amorphous SiO$_{2}$ surface with 1.4 free OH/nm², etch step (*O)3SiF + H2O(g) → (*O)2SiF(OH) + *OH (H2O breaking the Si-O back bond), fourfold-coordinated Si, initially 1.58 Å from F and 1.63/1.63/1.65 Å from its O neighbors, 1.65 Å bond dissociates, 1.45 nm² simulation cell by transition-state theory on HSE06-D3(BJ)//r2SCAN+rVV10 with a ωB97M-V cluster correction (remark: r2SCAN+rVV10 missed its lab check on barriers; a higher saddle may lie on the way; one patch of a glass that a learned potential made; one site of one small amorphous model; the barrier may be largely the molecule's release from another site; the surface is metastable, as it has a lower form) => log10 of the reaction rate per free site in s⁻¹ from the gas phase at 1 Torr and 250 °C -3.8, log10 of the reaction rate per free site in s⁻¹ from the gas phase at 1 Torr and 600 °C -1.6, log10 of the rate constant in s⁻¹ for reaction from the adsorbed state at 25 °C -9.9, log10 of the rate constant in s⁻¹ for reaction from the adsorbed state at 250 °C -0.2, log10 of the rate constant in s⁻¹ for reaction from the adsorbed state at 600 °C 4.9
H-terminated Ge(001)-(2×1) except at the reaction site, reaction PCl3(g) → PCl2* + Cl* (dissociative adsorption) at the two atoms of one dimer (bare Ge and bare Ge), slab model with a 2.56 nm² lateral cell by transition-state theory on rev-vdW-DF2//r2SCAN+rVV10 (remark: r2SCAN+rVV10 missed its lab check on barriers; a higher saddle may lie on the way) => log10 of the reaction rate per free site in s⁻¹ from the gas at 1 Torr and 300 °C 1.8, log10 of the reaction rate per free site in s⁻¹ from the gas at 1 Torr and 400 °C 1.7, log10 of the reaction rate per free site in s⁻¹ from the gas at 1 Torr and 500 °C 1.7, log10 of the rate constant in s⁻¹ from the adsorbed state at 300 °C 8.1, log10 of the rate constant in s⁻¹ from the adsorbed state at 400 °C 8.8, log10 of the rate constant in s⁻¹ from the adsorbed state at 500 °C 9.4
OH-terminated Si(111) (one OH per top-layer Si), etch step (*Si)3Si(OH) + HF(g) → (*Si)2SiF(OH) + *SiH (HF breaking the Si-Si back bond), simulation box with 1.15 nm² in-plane area by transition-state theory on HSE06-D3(BJ)//r2SCAN+rVV10 with a ωB97M-V cluster correction (remark: r2SCAN+rVV10 missed its lab check on barriers) => log10 of the reaction rate per free site in s⁻¹ from the gas phase at 1 Torr and 250 °C -9.4, log10 of the reaction rate per free site in s⁻¹ from the gas phase at 1 Torr and 600 °C -4.6, log10 of the rate constant in s⁻¹ for reaction from the adsorbed state at 25 °C -19.3, log10 of the rate constant in s⁻¹ for reaction from the adsorbed state at 250 °C -5.5, log10 of the rate constant in s⁻¹ for reaction from the adsorbed state at 600 °C 2.0